When InAl3AsP3 (Pmm2) is calculated with evGW0@r²SCAN, the calculated energy gap is 2.2 eV. When the (110) surface of BaTiV2O8 (C2/m) (14.1 Å film) is calculated with HISS+SOC, the calculated energy gap is 3.1 eV. When monoclinic Ag2MnAlS4 (C2, no. 5) is calculated with PBEsol+DMFT, the calculated energy gap is 0.0 eV. We ran DFT (PBEsol) on a (110) film of Sr2MgZn (about 14 Å thick (on the ordered crystal's own axes), with Hg for the outermost Zn) and found that its calculated energy gap is 0.0 eV. We ran hybrid DFT (HSE06) on a (010) film of In5Ge (about 8 Å thick, with Sn for the outermost In) and found that its calculated energy gap is 0.0 eV. We ran PBEsol+DMFT on the (11-20) surface plane of hexagonal V4InC2As (P-6m2, no. 187) (film thickness 4.5 Å) and found that its calculated energy gap is 0.0 eV. We ran DFT (PBEsol) on tetragonal Mn10FeNiCo8 (I4/mmm, no. 139) and found that its calculated energy gap is 0.0 eV. When orthorhombic Fr2PdSb (Amm2, no. 38) is calculated with DFT (r2SCAN), the calculated energy gap is 0.0 eV. We ran DD-RSH-CAM on tetragonal ordered Hg0.5Zn0.5S (I-42d, no. 122) and found that its calculated energy gap is 1.9 eV. We ran DFT (LDA) on the (110) surface plane of cubic TiVMoCo (F-43m, no. 216) (film thickness 10.5 Å) and found that its calculated energy gap is 0.0 eV. When the (11-20) surface of MgRh3In2 (P-3m1) (8.9 Å film) is calculated with MVS, the calculated energy gap is 0.0 eV. When a 2D slab of trigonal ZrSn2S6 (P-31m, no. 162) (1L nanosheet) is calculated with HSE06+D3, the calculated energy gap is 1.9 eV. When the (001) surface plane of monoclinic Ca3Zn2Si4 (C2/m, no. 12) (film thickness 16.2 Å) is calculated with DFT (PBEsol), the calculated energy gap is 0.0 eV. When Cd4PbSn3S8 (Pmm2) is calculated with revM06, the calculated energy gap is 2.2 eV. When the (100) surface plane of orthorhombic Co2Pt (Pnma, no. 62) (film thickness 10.3 Å) is calculated with DFT (PBEsol), the calculated energy gap is 0.0 eV. When the (001) surface of NaMoF6 (Fm-3m) (12.6 Å film) is calculated with DFT (r2SCAN), the calculated energy gap is 0.0 eV. We ran mTASK on triclinic Cd2BiSbAs2O10 (P1, no. 1) and found that its calculated energy gap is 4.2 eV. We ran r²SCAN+SOC on the (100) surface plane of tetragonal MgIrZn2 (I4/mmm, no. 139) (film thickness 5.7 Å) and found that its calculated energy gap is 0.0 eV. We ran hybrid DFT (HSE06) on the (100) surface of Hf2CN (P4/nmm) (6.4 Å film) and found that its calculated energy gap is 0.0 eV. When Co5Ni (Pm) is calculated with DFT (PBEsol) (remark: doubtful: it relaxed to a cell whose proportions differ from the given one's by over 8%), the calculated energy gap is 0.0 eV. We ran hybrid DFT (HSE06) on the (311) surface of Pd (Fm-3m) (8.2 Å film) and found that its calculated energy gap is 0.0 eV. As measured, bulk Pd (Fm-3m) has a band gap of 0 eV (a metal, no gap). When the (101) surface plane of tetragonal Ta4Nb5Rh (P4/mmm, no. 123) (film thickness 9.6 Å) is calculated with HISS, the calculated energy gap is 0.0 eV. When a 2D slab of trigonal YGaI (P-3m1, no. 164) (1L nanosheet) is calculated with optB88-vdW (remark: doubtful: so small a gap may close between the k-points), the calculated energy gap is 0.0 eV. When the (100) surface of Sr2CuCrO3S (P4/nmm) (5.8 Å film) is calculated with hybrid DFT (HSE06), the calculated energy gap is 1.8 eV. When the (110) surface plane of cubic CoNiZnGe (F-43m, no. 216) (film thickness 4.0 Å) is calculated with hybrid DFT (HSE06), the calculated energy gap is 0.0 eV. When orthorhombic ordered Mg0.2Hg0.4Zn0.4Te (Imm2, no. 44) is calculated with HISS, the calculated energy gap is 1.4 eV. We ran PBEsol+DMFT on orthorhombic Ti4Zn (Fmmm, no. 69) and found that its calculated energy gap is 0.0 eV. When orthorhombic InSbTe3 (Pnma, no. 62) is calculated with HSE06+D3(BJ), the calculated energy gap is 0.9 eV. We ran HISS on rhombohedral CaYSeS (R3m, no. 160) and found that its calculated energy gap is 0.0 eV. We ran hybrid DFT (HSE06) on monoclinic HfNb2Ga3 (P2/m, no. 10) and found that its calculated energy gap is 0.0 eV. When the (100) surface plane of tetragonal YPdAuAg (I-4m2, no. 119) (film thickness 8.3 Å) is calculated with r²SCAN+SOC, the calculated energy gap is 0.0 eV. We ran hybrid DFT (HSE06) on orthorhombic Tl2PdClBr3 (Amm2, no. 38) and found that its calculated energy gap is 2.0 eV.